Computed values

- Ni3SnN (space group Pm-3m): r²SCAN lowest zone-center optical phonon frequency (negative if imaginary) -56.31 cm^-1
- MgPtRhIn (space group F-43m): PET-OMAD-S (machine-learned potential) (remark: without LO-TO splitting) highest optical phonon frequency at Γ 278 cm^-1
- Cs2ScInBr6 (space group R-3): r²SCAN static k value 13.2
- Y3Zn2CdIn6 (space group C2/m): LDA (VWN) electronic DOS in a window of about ±0.4 eV centered on the Fermi energy 0.388 states/eV per atom